DFT results

| Compound | Space group | System | Method | Remark | Mean electron mass [electron masses] |
|---|---|---|---|---|---|
| LaAlNb2O8 (lanthanum aluminum niobium oxide) | P2, No. 3 | - | PBEsol | doubtful | 4.70 |
| InGaAl8As8Sb2 | C2, No. 5 | - | r²SCAN | - | 0.20 |
| HfTeSe4 | P2/m, No. 10 | 2D sheet, 4 layers thick | vdW-DF2 | - | 0.16 |
| Cd2HgS2Te | I-4m2, No. 119 | - | r²SCAN+D4 | - | 0.07 |
| CuIrS2 (copper iridium sulfide) | C2/m, No. 12 | - | HLE16 | doubtful | 0.39 |
| Ca5Mg3C16 (calcium magnesium carbide) | Fmmm, No. 69 | - | r²SCAN | - | 0.49 |
| LiAgScAlSe4 | I-4 | - | vdW-DF-cx | - | 0.89 |
| Zn5S4Se | I-4, No. 82 | - | BEEF-vdW | - | 0.16 |
| orthorhombic Sb2S3 | - | - | LDA | - | 0.47 |
| In6AsP5 | P31m, No. 157 | - | r²SCAN | - | 0.07 |
| Ga2SeS | Imm2, No. 44 | 2D sheet, 2 layers thick | vdW-DF2 | - | 0.18 |
| Cu3InP2O8 | C2/m, No. 12 | - | PBEsol | - | 0.59 |
| MoW3Os2Te8 (molybdenum tungsten osmium telluride) | P1, No. 1 | - | PBEsol | doubtful: the gap is so narrow that the bands may be inverted | 0.63 |
| WMoSSe3 | P2_1/m, No. 11 | 2D sheet, 4 layers thick | rVV10 | doubtful | 1.14 |
| Al5As4Bi | I-4, No. 82 | - | HSE06 | doubtful | 0.31 |
| Sr2ScBiO6 (strontium scandium bismuth oxide) | P2_1/c, No. 14 | - | r²SCAN | doubtful | 0.64 |
| Sn2PtSe6 | R-3 | sheet, 1 layer | rev-vdW-DF2 | doubtful: two programs disagree under rev-vdW-DF2 | 0.66 |
| CuAg3Sn2S4Se2 | P1, No. 1 | - | r²SCAN | doubtful: the gap is so narrow that the bands may be inverted | 0.06 |
| In5GaSe3S3 | Cm | sheet, 1 layer | rVV10 | - | 0.20 |
| Fe4Si5Ge3 | C2, No. 5 | - | r²SCAN | doubtful | 7.69 |
| CsHg2TlTe2Se2 | C2, No. 5 | - | r²SCAN | - | 0.33 |
| Cs2LaAgI6 (cesium lanthanum silver iodide) | P-3m1, No. 164 | - | PBEsol | - | 0.63 |
| Pb2Sn6Se5S3 | Cm, No. 8 | - | r²SCAN+rVV10 | - | 0.20 |
| SnGeS2Se2 | P21/m | sheet, 3 layers | r²SCAN+rVV10 | doubtful | 0.31 |